Relaxed structures from a DFT study of an ordered monolayer of the alcohol C8H18O (R-OH → RO* + H*, R = octyl, H* on a surface anion) on bare α-Al2O3(1-102)

They can include metastable forms, forms that only their symmetry keeps from distorting, and reference structures, such as a clean host or a free molecule. Many lattices were held, and may come from another functional. Learned potentials proposed many of the starting structures, and made any amorphous part.

A slab (12 Al, 8 C, 18 H and 19 O atoms), relaxed in rev-vdW-DF2 with the first 10 atoms held:
57
Lattice="4.1846 -2.2544 0 2.4292 4.5089 0 0 0 42" pbc="T T F"
O 1.942 0.214 1
O 2.412 2.869 1
Al 1.066 1.7 1.405
Al 4.136 2.955 1.405
O 3.613 -1.349 1.92
O 4.373 1.151 1.92
Al 2.884 0.315 2.686
Al 6.163 1.457 2.686
O 1.775 1.754 3.135
O 3.791 3.577 3.135
O 3.475 -0.104 4.426
O 5.489 1.717 4.429
Al 5.287 -0.2 4.821
Al 4.411 3.177 4.815
O 1.233 0.343 5.536
O 2.912 2.346 5.545
Al 3.034 0.639 6.247
Al 2.172 4.015 6.263
O 2.842 -1.283 6.607
O 4.847 0.538 6.627
O 2.326 0.889 7.962
O 2.762 3.622 7.962
Al 2.131 -1.031 8.3
Al 5.456 0.142 8.377
O 4.68 1.795 9.066
O 3.935 -0.702 9.154
Al 3.129 0.999 9.669
Al 6.45 2.035 9.949
O 2.183 2.442 10.085
O 1.721 -0.211 10.214
H 2.145 -0.901 10.857
H 4.117 1.06 11.514
O 5.612 2.555 11.495
C 4.844 1.61 12.201
H 5.468 0.782 12.582
H 3.504 3.137 12.924
H 2.259 0.994 13.074
C 4.013 2.234 13.31
C 2.987 1.248 13.871
H 3.491 0.297 14.13
H 4.696 2.58 14.109
H 0.448 0.606 14.781
H 1.77 2.75 14.851
C 2.237 1.776 15.093
C 1.168 0.809 15.599
H 1.638 -0.166 15.832
H 2.958 1.986 15.907
H 5.252 2.378 16.521
H 4.116 0.026 16.603
C 4.599 -0.944 16.832
C 5.976 2.578 17.334
H 2.275 3.862 17.549
H 1.138 1.521 17.645
H 2.298 -0.48 18.385
C 2.803 -1.442 18.576
H 4.467 2.344 18.901
H 3.499 -1.29 19.417

A slab (12 Al, 8 C, 18 H and 19 O atoms), relaxed in rev-vdW-DF2 with the first 10 atoms held:
57
Lattice="4.1846 -2.2544 0 2.4292 4.5089 0 0 0 42" pbc="T T F"
O 1.942 0.214 1
O 2.412 2.869 1
Al 1.066 1.7 1.405
Al 4.136 2.955 1.405
O 3.613 -1.349 1.92
O 4.373 1.151 1.92
Al 2.884 0.315 2.686
Al 6.163 1.457 2.686
O 1.775 1.754 3.135
O 3.791 3.577 3.135
O 3.472 -0.104 4.429
O 5.49 1.721 4.428
Al 5.285 -0.204 4.816
Al 4.413 3.181 4.821
O 1.231 0.343 5.547
O 2.912 2.348 5.538
Al 2.167 4.014 6.245
Al 3.031 0.645 6.266
O 2.847 -1.287 6.629
O 4.852 0.541 6.607
O 2.375 0.919 7.968
O 2.771 3.56 7.959
Al 1.265 2.344 8.305
Al 2.177 -0.997 8.378
O 3.98 -0.73 9.091
O 4.745 1.779 9.127
Al 2.414 4.289 9.652
Al 3.213 0.871 9.965
O 1.701 -0.209 10.101
O 2.173 2.454 10.222
H 1.396 2.427 10.901
O 4.14 0.556 11.481
H 3.698 2.936 12.499
H 2.499 0.671 12.743
C 3.601 0.803 12.774
C 3.928 2.201 13.294
H 3.985 0.036 13.479
H 5.017 2.279 13.482
H 0.742 0.17 14.316
H 2.058 2.42 14.35
C 3.139 2.532 14.562
C 3.392 3.936 15.108
H 2.038 -0.452 15.344
H 3.366 1.787 15.351
H 4.331 -0.355 16.125
H 5.667 1.882 16.103
C 2.556 4.256 16.348
C 4.551 -1.107 16.909
H 1.441 1.269 17.148
H 2.767 3.506 17.135
H 2.645 -0.913 17.91
H 3.765 1.373 17.96
C 3.718 -0.8 18.154
C 3.975 0.597 18.715
H 3.933 -1.558 18.93
H 5.028 0.715 19.019
H 3.344 0.807 19.595

A slab (12 Al, 8 C, 18 H and 19 O atoms), relaxed in rev-vdW-DF2 with the first 10 atoms held:
57
Lattice="4.1846 -2.2544 0 2.4292 4.5089 0 0 0 42" pbc="T T F"
O 1.942 0.214 1
O 2.412 2.869 1
Al 1.066 1.7 1.405
Al 4.136 2.955 1.405
O 3.613 -1.349 1.92
O 4.373 1.151 1.92
Al 2.884 0.315 2.686
Al 6.163 1.457 2.686
O 1.775 1.754 3.135
O 3.791 3.577 3.135
O 3.472 -0.105 4.429
O 5.489 1.721 4.428
Al 5.285 -0.204 4.816
Al 4.413 3.181 4.821
O 1.231 0.343 5.547
O 2.912 2.348 5.538
Al 2.167 4.014 6.245
Al 3.031 0.645 6.266
O 2.847 -1.287 6.63
O 4.852 0.541 6.607
O 2.375 0.919 7.966
O 2.77 3.559 7.959
Al 1.266 2.343 8.304
Al 2.177 -0.995 8.379
O 3.982 -0.728 9.098
O 4.746 1.779 9.129
Al 2.414 4.288 9.651
Al 3.212 0.87 9.974
O 1.701 -0.21 10.094
O 2.179 2.455 10.231
H 1.389 2.431 10.9
O 4.147 0.547 11.486
H 1.936 -0.28 12.609
C 3.723 0.893 12.801
H 3.265 1.905 12.794
C 2.721 -0.111 13.369
H 3.227 -1.085 13.517
H 4.613 0.957 13.459
H 2.706 3.72 14.445
H 1.612 1.357 14.501
C 2.086 0.37 14.673
C 3.466 3.916 15.228
H 2.868 0.542 15.439
H 3.937 2.937 15.442
H 4.049 -1.354 16.261
H 5.145 1.015 16.266
C 0.34 -0.073 16.485
C 5.906 1.221 17.045
H 1.097 0.136 17.266
H 2.196 2.5 17.266
H 3.402 0.539 18.105
H 4.728 2.712 18.077
C 5.211 1.743 18.303
C 4.174 0.768 18.859
H 4.642 -0.188 19.147
H 5.972 1.956 19.076
H 3.664 1.175 19.746

A slab (36 Al, 16 C, 36 H and 56 O atoms), relaxed in rev-vdW-DF2 with the first 30 atoms held:
144
Lattice="-5.94 9.0178 0 -6.6137 -2.2544 0 0 0 42" pbc="T T F"
O -4.201 0.615 1
O -2.243 2.468 1
O -8.386 2.869 1
O -6.427 4.723 1
O -10.612 6.977 1
O -5.957 7.378 1
Al -5.548 -0.554 1.405
Al -2.478 0.701 1.405
Al -6.662 2.955 1.405
Al -3.119 3.955 1.405
Al -10.847 5.209 1.405
Al -7.303 6.209 1.405
O -7.185 -1.349 1.92
O -6.425 1.151 1.92
O -4.756 3.16 1.92
O -8.941 5.415 1.92
O -3.996 5.66 1.92
O -8.181 7.914 1.92
Al -7.914 0.315 2.686
Al -4.635 1.457 2.686
Al -8.82 3.712 2.686
Al -5.485 4.824 2.686
Al -9.669 7.078 2.686
Al -6.391 8.221 2.686
O -4.839 -0.501 3.135
O -2.823 1.323 3.135
O -9.023 1.754 3.135
O -7.008 3.577 3.135
O -11.192 5.831 3.135
O -6.594 6.263 3.135
O -7.325 -0.105 4.428
O -5.31 1.723 4.428
O -9.496 3.974 4.433
O -4.892 4.407 4.433
O -9.084 6.657 4.427
O -7.065 8.484 4.425
Al -5.512 -0.196 4.815
Al -2.201 0.926 4.821
Al -6.39 3.181 4.821
Al -3.077 4.303 4.824
Al -10.572 5.438 4.82
Al -7.272 6.56 4.813
O -3.702 0.096 5.535
O -7.885 2.347 5.535
O -2.954 2.593 5.538
O -7.137 4.854 5.539
O -5.458 6.862 5.537
O -11.323 7.111 5.54
Al -8.642 4.019 6.245
Al -5.323 5.154 6.246
Al -6.198 8.53 6.242
Al -7.763 0.638 6.256
Al -4.438 1.757 6.253
Al -9.538 7.414 6.261
O -5.941 0.54 6.608
O -1.333 0.963 6.629
O -5.52 3.226 6.628
O -3.511 5.05 6.641
O -9.715 5.485 6.636
O -7.717 7.313 6.592
O -8.417 0.899 7.936
O -8.018 3.61 7.931
O -6.022 5.467 7.933
O -4.243 -1.333 7.967
O -3.837 1.316 7.966
O -5.61 8.082 7.964
Al -5.354 0.097 8.321
Al -6.219 3.446 8.35
Al -7.17 6.902 8.283
Al -1.998 1.281 8.389
Al -9.461 2.327 8.377
Al -10.376 5.791 8.389
O -6.818 -0.716 9.137
O -1.878 -0.475 9.132
O -6.031 1.774 9.108
O -4.399 3.815 9.109
O -8.576 6.021 9.127
O -10.281 4.062 9.172
Al -5.247 5.453 9.626
Al -4.195 2.046 9.673
Al -8.369 4.236 9.69
Al -5.959 8.808 9.669
Al -7.635 0.938 10.014
Al -9.354 7.627 10.005
O -2.479 2.038 10.098
O -8.601 2.474 10.096
O -6.62 4.328 10.092
O -10.857 6.558 10.108
O -4.439 0.196 10.233
O -6.181 6.954 10.214
H -5.252 0.192 10.872
H -7.001 6.899 10.856
H -5.165 2.938 11.356
O -6.659 0.677 11.524
O -8.389 7.284 11.497
H -0.707 0.354 11.924
H -7.356 2.47 12.322
H -3.559 4.758 12.291
C -5.206 2.481 12.373
H -3.067 -0.031 12.539
C -6.54 1.739 12.47
H -4.356 1.788 12.509
C -8.29 8.146 12.629
C -0.943 -0.304 12.795
H -6.145 7.889 12.805
H -5.927 4.358 13.146
C -3.762 4.381 13.315
H -5.631 -0.684 13.391
C -5.104 3.648 13.355
H -8.693 4.411 13.413
H -6.647 1.333 13.494
H -2.946 3.659 13.517
H -8.567 7.581 13.54
H -1.461 1.425 13.977
C -0.791 0.547 14.054
H -4.469 6.282 14.082
C -5.972 -1.229 14.289
C -3.692 5.531 14.324
H -5.28 3.267 14.38
C -8.94 3.961 14.397
H -11.243 6.912 14.386
H -8.162 3.198 14.591
H -7.145 6.101 14.64
H -4.252 0.869 14.68
H -1.138 -0.035 14.929
H -3.95 5.141 15.329
H -9.607 5.827 15.263
C -5.838 -0.332 15.523
H -6.632 0.441 15.492
C -8.86 5.041 15.478
C -4.482 0.364 15.638
C -7.471 5.668 15.6
H -3.683 -0.389 15.779
H -2.894 2.673 15.878
H -6.721 4.914 15.89
H -6.034 -0.923 16.439
H -9.152 4.6 16.45
H -7.45 6.47 16.355
H -5.247 2.118 16.635
C -4.421 1.394 16.768
C -3.089 2.141 16.825
H -2.249 1.447 16.988
H -3.073 2.885 17.637
H -4.612 0.892 17.734

A slab (36 Al, 16 C, 36 H and 56 O atoms), relaxed in rev-vdW-DF2 with the first 30 atoms held:
144
Lattice="-5.94 9.0178 0 -6.6137 -2.2544 0 0 0 42" pbc="T T F"
O -4.201 0.615 1
O -2.243 2.468 1
O -8.386 2.869 1
O -6.427 4.723 1
O -10.612 6.977 1
O -5.957 7.378 1
Al -5.548 -0.554 1.405
Al -2.478 0.701 1.405
Al -6.662 2.955 1.405
Al -3.119 3.955 1.405
Al -10.847 5.209 1.405
Al -7.303 6.209 1.405
O -7.185 -1.349 1.92
O -6.425 1.151 1.92
O -4.756 3.16 1.92
O -8.941 5.415 1.92
O -3.996 5.66 1.92
O -8.181 7.914 1.92
Al -7.914 0.315 2.686
Al -4.635 1.457 2.686
Al -8.82 3.712 2.686
Al -5.485 4.824 2.686
Al -9.669 7.078 2.686
Al -6.391 8.221 2.686
O -4.839 -0.501 3.135
O -2.823 1.323 3.135
O -9.023 1.754 3.135
O -7.008 3.577 3.135
O -11.192 5.831 3.135
O -6.594 6.263 3.135
O -7.323 -0.105 4.433
O -5.312 1.72 4.428
O -9.494 3.973 4.432
O -4.892 4.408 4.43
O -9.083 6.656 4.425
O -7.066 8.486 4.426
Al -5.51 -0.195 4.823
Al -2.206 0.928 4.823
Al -6.387 3.176 4.817
Al -3.077 4.299 4.822
Al -10.572 5.436 4.82
Al -7.272 6.567 4.812
O -3.702 0.093 5.531
O -7.886 2.347 5.542
O -2.953 2.595 5.54
O -7.135 4.857 5.537
O -5.46 6.862 5.539
O -11.325 7.105 5.532
Al -8.633 4.022 6.241
Al -5.336 5.159 6.241
Al -9.538 7.409 6.249
Al -6.197 8.535 6.249
Al -7.748 0.628 6.257
Al -4.442 1.75 6.266
O -5.936 0.538 6.635
O -1.346 0.966 6.639
O -5.52 3.231 6.611
O -3.523 5.059 6.633
O -9.707 5.477 6.633
O -7.714 7.311 6.591
O -4.232 -1.355 7.938
O -8.447 0.926 7.93
O -8.003 3.613 7.936
O -3.855 1.367 7.964
O -6.04 5.452 7.956
O -5.603 8.077 7.963
Al -6.181 3.434 8.32
Al -7.185 6.912 8.29
Al -5.262 0.104 8.411
Al -2.077 1.225 8.389
Al -9.539 2.358 8.352
Al -10.362 5.813 8.39
O -6.833 -0.688 9.133
O -1.857 -0.481 9.122
O -6.097 1.781 9.128
O -4.427 3.816 9.106
O -10.275 4.054 9.158
O -8.563 6.015 9.153
Al -5.246 5.466 9.634
Al -7.701 0.971 9.659
Al -8.367 4.241 9.671
Al -5.953 8.829 9.656
Al -4.242 1.999 9.914
O -4.414 0.188 10.127
O -2.447 2.075 10.122
O -8.586 2.475 10.091
O -10.852 6.539 10.096
Al -9.4 7.69 10.051
O -6.617 4.319 10.186
O -6.176 6.957 10.228
H -6.991 6.92 10.866
H -5.906 3.326 11.072
O -5.194 2.646 11.462
O -8.393 7.382 11.531
H -0.776 0.555 11.554
H -3.417 4.602 11.633
H -3.078 0.188 12.324
C -2.326 -0.605 12.507
C -0.937 0.028 12.527
H -4.862 5.284 12.483
C -4.032 4.55 12.552
H -6.1 8.269 12.638
C -4.585 3.138 12.681
H -8.382 3.947 12.689
H -5.547 -0.276 12.934
H -3.764 2.438 12.907
H -1.424 1.957 13.369
H -5.335 3.062 13.488
H -9.722 4.804 13.466
H -8.475 7.994 13.51
C -0.791 1.084 13.621
C -9.005 3.971 13.605
C -9.747 2.642 13.743
H -6.816 5.639 13.774
C -5.967 -0.707 13.864
H -8.997 1.834 13.856
H -5.339 -1.587 14.104
H -3.883 0.99 14.532
H -1.2 0.673 14.563
H -6.426 1.231 14.702
H -3.722 4.898 14.68
C -7.355 5.573 14.74
H -8.087 6.402 14.73
C -8.108 4.246 14.813
H -5.066 7.18 14.841
H -7.381 3.416 14.915
C -5.884 0.312 15.003
C -4.461 0.679 15.421
H -8.72 4.224 15.736
H -3.949 -0.222 15.811
C -5.616 7.107 15.795
H -6.311 7.962 15.841
H -6.427 -0.08 15.884
H -5.652 4.943 15.911
C -6.372 5.782 15.892
H -2.435 2.577 15.975
H -4.949 2.676 16.083
C -4.408 1.791 16.47
H -4.886 7.224 16.612
C -2.983 2.191 16.849
H -6.917 5.732 16.852
H -2.419 1.326 17.237
H -4.964 1.471 17.371
H -2.97 2.973 17.624

A slab (36 Al, 16 C, 36 H and 56 O atoms), relaxed in rev-vdW-DF2 with the first 30 atoms held:
144
Lattice="-5.94 9.0178 0 -6.6137 -2.2544 0 0 0 42" pbc="T T F"
O -4.201 0.615 1
O -2.243 2.468 1
O -8.386 2.869 1
O -6.427 4.723 1
O -10.612 6.977 1
O -5.957 7.378 1
Al -5.548 -0.554 1.405
Al -2.478 0.701 1.405
Al -6.662 2.955 1.405
Al -3.119 3.955 1.405
Al -10.847 5.209 1.405
Al -7.303 6.209 1.405
O -7.185 -1.349 1.92
O -6.425 1.151 1.92
O -4.756 3.16 1.92
O -8.941 5.415 1.92
O -3.996 5.66 1.92
O -8.181 7.914 1.92
Al -7.914 0.315 2.686
Al -4.635 1.457 2.686
Al -8.82 3.712 2.686
Al -5.485 4.824 2.686
Al -9.669 7.078 2.686
Al -6.391 8.221 2.686
O -4.839 -0.501 3.135
O -2.823 1.323 3.135
O -9.023 1.754 3.135
O -7.008 3.577 3.135
O -11.192 5.831 3.135
O -6.594 6.263 3.135
O -7.323 -0.104 4.43
O -5.313 1.72 4.432
O -9.496 3.97 4.423
O -4.897 4.402 4.43
O -9.074 6.664 4.426
O -7.066 8.484 4.434
Al -5.511 -0.201 4.82
Al -2.208 0.93 4.821
Al -6.388 3.189 4.823
Al -3.087 4.313 4.82
Al -10.57 5.426 4.812
Al -7.261 6.555 4.82
O -3.704 0.097 5.541
O -7.888 2.349 5.529
O -2.955 2.6 5.533
O -7.139 4.853 5.535
O -5.456 6.854 5.542
O -11.317 7.108 5.534
Al -7.765 0.652 6.24
Al -4.462 1.783 6.244
Al -9.515 7.411 6.236
Al -6.202 8.525 6.241
Al -8.614 3.998 6.261
Al -5.336 5.139 6.276
O -5.954 0.543 6.629
O -1.338 0.973 6.626
O -5.544 3.228 6.643
O -3.521 5.055 6.631
O -9.694 5.477 6.586
O -7.7 7.306 6.637
O -8.439 0.929 7.931
O -3.847 1.355 7.924
O -5.554 8.134 7.932
O -4.284 -1.35 7.956
O -8.059 3.631 7.963
O -6.004 5.422 7.96
Al -2.031 1.264 8.341
Al -10.351 5.677 8.269
Al -5.365 0.139 8.363
Al -9.547 2.427 8.401
Al -6.26 3.549 8.427
Al -7.094 6.817 8.365
O -1.892 -0.444 9.091
O -10.309 4.062 9.144
O -8.648 6.091 9.124
O -6.825 -0.724 9.152
O -6.095 1.788 9.164
O -4.425 3.788 9.166
Al -9.412 7.79 9.637
Al -6.006 8.759 9.628
Al -7.727 0.994 9.678
Al -4.189 2.005 9.669
Al -5.262 5.468 9.928
Al -8.461 4.28 9.95
O -4.414 0.211 10.09
O -2.445 2.045 10.09
O -8.629 2.447 10.112
O -6.682 4.332 10.136
O -6.199 7.018 10.082
O -10.858 6.612 10.242
H -10.482 5.894 10.849
H -7.908 7.127 11.366
O -9.315 4.865 11.515
H -4.236 3.341 11.702
O -4.537 5.398 11.703
H -10.332 3.793 11.765
H -0.515 -0.016 12.098
C -4.31 4.166 12.433
C -8.397 6.999 12.355
H -9.368 7.531 12.392
H -8.848 2.351 12.576
C -8.588 5.501 12.572
H -7.588 5.032 12.656
H -5.577 -0.408 12.838
H -1.884 0.668 12.982
C -1.024 -0.02 13.086
H -5.201 3.988 13.058
C -3.026 4.224 13.246
H -6.54 6.921 13.431
C -7.432 7.577 13.389
H -2.734 3.192 13.5
H -9.125 5.336 13.523
H -3.982 1.381 13.563
C -6.064 -0.393 13.834
H -6.874 0.36 13.768
C -6.657 -1.765 14.137
H -11.772 6.518 14.239
H -7.67 3.387 14.261
H -10.234 3.772 14.289
H -7.892 7.549 14.396
C -9.726 2.816 14.518
C -4.423 1.394 14.574
H -5.182 2.194 14.595
C -5.047 0.041 14.889
H -4.253 -0.728 14.96
H -0.549 0.514 15.122
C -8.339 3.113 15.099
H -3.629 1.665 15.29
H -3.749 4.567 15.268
H -6.471 5.084 15.378
H -7.909 2.191 15.534
H -8.96 5.071 15.773
H -5.534 0.069 15.882
C -8.311 4.246 16.128
C -6.905 4.804 16.359
H -5.094 6.957 16.423
H -6.247 4.013 16.768
H -7.565 6.79 16.881
H -8.75 3.911 17.086
C -6.87 6.026 17.277
C -5.471 6.628 17.405
H -4.756 5.889 17.802
H -5.459 7.501 18.077
H -7.257 5.75 18.274
